Calculated properties

| crystal | symmetry | system | functional | remark | log10 diffusivity (m²/s, T = 100 °C) | log10 diffusivity (m²/s, T = 400 °C) | log10 diffusivity (m²/s, T = 800 °C) | Arrhenius activation energy Ea of diffusion at 400 °C [eV] | log₁₀[D₀/(m² s⁻¹)] at 400 °C |
|---|---|---|---|---|---|---|---|---|---|
| NbN | P-6m2 | O migration by the interstitial mechanism, in the fastest direction, along [001] | PBEsol + harmonic transition-state theory on rescaled r2SCAN geometries and vibrations | not checked against measurements; a lower path may have been missed; most of the impurity would be trapped at vacancies, so a measured diffusivity would be lower | -44.2 | -27.1 | -19.2 | 2.83 | -5.9 |
| cubic hafnium carbide (HfC) | Fm-3m | chlorine hopping between interstitial positions, at the energy minimum Cl displaces one C atom and sits on its lattice site | RPBE + harmonic transition-state theory on rescaled r2SCAN geometries and vibrations | not checked against measurements; a lower path may have been missed; most of the impurity would be trapped at vacancies, so a measured diffusivity would be lower | -74.5 | -44.9 | -31.2 | 4.91 | -8.1 |